Computed values

HSE predicts that a silicon dopant on an indium site neighboring a zinc dopant on an indium site (SiIn–ZnIn) in cubic In2O3 (q = +1, S = 1/2, 6-fold and 6-fold coordinated In sites with mean O–In distances of 2.19 and 2.19 Å, approximate C1 symmetry) (remark: a lower, rearranged state exists) has a net spin on all the In atoms of -0.02 electrons, a net spin on all the O atoms of 1.03 electrons, a net spin on all the Si atoms of -0.01 electrons and a net spin on all the Zn atoms of 0.00 electrons. HSE gives indium on the phosphorus site (InP) in zincblende InP in F-43m, cubic (net charge 0, S = 1 spin state, roughly trigonal (C_3v)) a net spin on all the In atoms of 1.29 electrons and a net spin on all the P atoms of 0.71 electrons.